Calculated properties

When AlHfSc$_{2}$N in P4/mmm is calculated with r2SCAN meta-GGA, the dip position in the reflection spectrum is 410 nm and the reflectivity at the dip wavelength is 53 %.

We ran r2SCAN meta-GGA on Ag$_{2}$Pd$_{4}$Sr in I4/mmm and found that its 4d-projected local density of states at the Fermi level per eV per strontium atom is 0.22, its 4d-projected local density of states at the Fermi level per eV per palladium atom is 0.25 and its 4d-projected local density of states at the Fermi level per eV per silver atom is 0.045.

When LaNi4Ag in F-43m is calculated with r2SCAN meta-GGA, the Curie temp. is 227 K, the mean-field critical temperature is 284 K, the Curie–Weiss temperature is 284 K and the total magnon bandwidth W$_{mag}$ is 547 meV.

When BiAgO$_{2}$ in C2/m is calculated with r2SCAN meta-GGA, the theoretical min. direct gap is 2.55 eV and the theoretical band gap including spin-orbit coupling is 1.64 eV.

We ran r2SCAN meta-GGA on Zn$_{12}$Pd$_{5}$Ca$_{2}$ in R$\bar{3}$m and found that its interband ε$_{2}$ at 3 eV is 6.8 and its interband ε$_{2}$ at 5 eV is 5.2.

When SnLaBa in I4/mmm is calculated with r2SCAN meta-GGA, the volume-normalised absorption cross-section of a small spherical particle in water over 400–700 nm is 20 μm²/μm³ and the volume-normalised absorption cross-section of a small spherical particle in water over 700–1350 nm is 7.9 μm²/μm³.

We ran r2SCAN+rVV10 on SnCa$_{2}$Te$_{4}$ in Pnma and found that its average Bader charge of Ca is 1.48 e, its average Bader charge of Sn is 0.85 e and its average Bader charge of Te is -0.95 e.

We ran r2SCAN meta-GGA on Cu$_{3}$Ni in R$\bar{3}$m and found that its avg. Bader vol. (Ni) is 11.2 Å^3 and its avg. Bader vol. (Cu) is 11.1 Å^3.

When C$_{4}$H$_{8}$CuN$_{4}$O$_{8}$ in C2/c is calculated with r2SCAN+rVV10, the theoretical min. direct gap is 1.50 eV.

We ran r2SCAN meta-GGA on Rh$_{4}$SrAs$_{12}$ in Im$\bar{3}$ and found that its electronic density of states at the Fermi level N(E$_{F}$) is 0.54 per eV per atom.

When ZnSb2F12 in P-1 is calculated with r2SCAN+rVV10, the average Bader charge of Zn is 1.58 e, the average Bader charge of Sb is 3.40 e and the average Bader charge of F is -0.70 e.

We ran r2SCAN meta-GGA on BaMo3Se3 in P63/m and found that its magnitude of the Mo quadrupole coupling constant is 3.62 MHz, its highest Mo NQR frequency is 0.973 MHz, its electric field gradient (EFG) V$_{zz}$ at selenium nuclei is -8.38 ×10²¹ V/m² and its EFG asymmetry parameter η at the Se site is 0.52.

When CuRh$_{3}$Fe$_{2}$ in P4/mmm is calculated with r2SCAN meta-GGA, the formation energy per atom is -0.18 eV per atom.

When RaAuF6 in P-1 is calculated with r2SCAN meta-GGA, the modulus of the Au atomic spin moment with SO coupling is 0.39 Bohr magnetons.

We ran r2SCAN meta-GGA on Ga$_{3}$Cu$_{2}$Mg in Immm and found that its electric field gradient (EFG) V$_{zz}$ at magnesium nuclei is 1.09 ×10²¹ V/m², its EFG asymmetry parameter η at the Mg site is 0.05, its magnitude of the Mg quadrupole coupling constant is 5.25 MHz and its highest Mg NQR frequency is 1.57 MHz.

We ran GW (G₀W₀@HSE06) on BeGeSb$_{2}$ in I$\bar{4}$2d and found that its theoretical min. direct gap is 1.15 eV, its QP weight at the VBM is 0.79 and its quasi-particle pole strength at the conduction band bottom is 0.80.